Within MS2, WMoIrCo2Cu3 [Pm] (remark: doubtful: it includes the strain energy of another functional's geometry) is found to have a mixing energy relative to WMoIrCo5 and WMoIrCu5 in the Amm2 structure of 74.58 meV per atom.

Within MS2, WMoIrCoCu4 [No. 38] (remark: doubtful: it includes the strain energy of another functional's geometry) is found to have a mixing energy relative to WMoIrCo5 and WMoIrCu5 in the Amm2 structure of 54.06 meV per atom.